[r2SCAN ΔSCF on r2SCAN+rVV10 geometries] GaN(0001) with 75% OH and 25% H2O on the top-layer Ga sites, C atom (in C3H9Si; bonded to 3 H and Si; one of 3 alike) of reacted SiMe3Cl (split into C3H10OSi (with OH from the slab, with no bond to the surface) and Cl (on Ga)), areal coverage of 0.95 per square nanometer (remark: its lab check passed, but had no case like this; the slab has an unscreened polarization field; the surface is metastable, as it has a lower form; the slab's own field lowers the top's lines by roughly 0.2 eV against the substrate's; other products may be lower): C 1s binding energy (referenced to the vacuum level of the adsorbate-free surface, calibrated to one measured line) = 289.17 eV